Simulation summary

Compound & Space group & observed & Theory & Result \\
\hline
Co₂Ru₃Ta & P6̄m2 & - & PBEsol+DMFT & highest long-lived on-site d-electron moment in the paramagnetic (PM) phase 0.626 μB; max. instantaneous d moment 1.627 μB; quasi-particle mass in units of the bare band mass 1.662 \\
Ba₄CoFeO₆ & C2/m & - & PBEsol & average volume per atom 16.2 Å^3/atom \\
silver gallium diselenide & P4̄m2 & AgGaSe2 (I-42d): band gap 1.83 eV (direct) & HSE12 & computed band gap Eg 1.26 eV \\
1T-ZrTe2 & P-3m1 & - & rVV10 & DOS near EF (about ±0.2 eV) 0.318 states/eV per atom; mean magnitude of the group velocity on the Fermi surface 4.190 10⁵ m/s \\